Calculated properties

| crystal | space group | case | expt. | functional | remark | surface formation energy [J/m²] |
|---|---|---|---|---|---|---|
| Ti4Al5(110) | I4/mmm, No. 139 | 18.3 Å thick film | - | HISS | doubtful: it includes the strain energy of another functional's geometry | 2.02 |
| Hf2NbWC4(010) | C2/m, No. 12 | 6.3 Å thick film | - | HSE06 | doubtful: it includes the strain energy of another functional's geometry | 3.35 |
| Sc6Zn5Sn(010) | Cmmm, No. 65 | 14.2 Å thick film | - | PBEsol | - | 1.52 |
| Ti2Mo(001) | I4/mmm, No. 139 | 18.9 Å thick film | - | EAM (force field) | - | 1.43 |
| Mg2V3O8 | C2/m | (100) surface, 9.8 Å film | - | PET-OMat-S (machine-learned potential) | - | 0.76 |
| Cu2HfSSe2(001) | C2/m, No. 12 | 6.6 Å thick film | - | HISS | doubtful: it includes the strain energy of another functional's geometry | 0.31 |
| CsNaHgTe2 | I-4m2 | (100) surface, 9.5 Å film | - | r2SCAN | - | 0.22 |
| Zr2MoN3(100) | C2/m, No. 12 | 17.1 Å thick film | - | MACE-MPA-0 (machine-learned potential) | - | 1.72 |
| InGaAl3Sb5(010) | Cm, No. 8 | 8.8 Å thick film | - | PET-OMat-S+D3(BJ) (machine-learned potential) | - | 0.68 |
| BaPdSbO6(11-20) | P312, No. 149 | 7.9 Å thick film | - | mBEEF | doubtful: it includes the strain energy of another functional's geometry | 1.07 |
| Nb5Pd2 | I4/mmm | (100) surface, 8.2 Å film | - | rev-vdW-DF2 | doubtful: it includes the strain energy of another functional's geometry | 2.57 |
| Cu6Zn5Al | Cmmm | (010) surface, 18.9 Å film | - | PBEsol | - | 1.41 |
| ZrO2 | C2/m | (010) surface, 10.4 Å film | ZrO2 (phase not stated): mean surface energy = 0.6 J/m² | PBEsol | - | 1.49 |
| LaVO4 | I41/a | (001) surface, 5.9 Å film | - | r2SCAN | - | 0.70 |
| Ti2V4W3(10-11) | P-3m1, No. 164 | 10.2 Å thick film | - | HSE06 | doubtful: it includes the strain energy of another functional's geometry | 1.93 |
| B2NP(100) | P-4m2, No. 115 | 4.3 Å thick film | - | BEEF-vdW | - | 1.76 |
| ordered Hf0.5Zr0.5Si(110) | P4/mmm, No. 123 | 5.3 Å thick film | - | PET-OMAD-S (machine-learned potential) | - | 1.23 |
| MgSc5Ni4(110) | P4/mmm, No. 123 | 6.7 Å thick film | - | r2SCAN+rVV10 | - | 1.51 |
| Ta8Cr(110) | I4/mmm, No. 139 | 6.9 Å thick film | - | MACE-MPA-0 (machine-learned potential) | - | 2.31 |
| BeCdSSe(11-20) | P3m1, No. 156 | 9.5 Å thick film | - | r2SCAN | - | 0.02 |
| zinc telluride (ZnTe) | P6_3mc, No. 186 | (10-10) surface, 3.7 Å thick film | ZnTe (F-43m): surface energy = 0.56 J/m² ((110) face, fracture energy, fracture experiments) | LDA | doubtful: it includes the strain energy of another functional's geometry | 0.35 |
| BaCa2Mg(110) | P4mm, No. 99 | 5.8 Å thick film | - | HSE06 | doubtful: it includes the strain energy of another functional's geometry | 0.41 |
| EuAu2Ge2(100) | I4/mmm, No. 139 | 8.8 Å thick film | - | HSE06 | doubtful: it includes the strain energy of another functional's geometry | 0.84 |
| Cd3ZnSTe3(11-20) | R3m, No. 160 | 11.0 Å thick film | - | MACE-MPA-0 (machine-learned potential) | - | 0.15 |